| formula | system | functional | remark | energy of the substitutional Th above the most stable state of Th there [eV] | energy of the pair of substitutional Th and a vacancy on Ir sites above the most stable state of Th there [eV] |
|---|---|---|---|---|---|
| Th diffusion along the coincidence interface of Ir(111) with TiN(001) | 16:11 supercell match, relative rotation 4.3°, with the strain (3.6% and 0.3%) applied to TiN | DFT-PBEsol | the same calculation in r2SCAN missed its lab check; an idealized interface | 0.00 | 0.56 |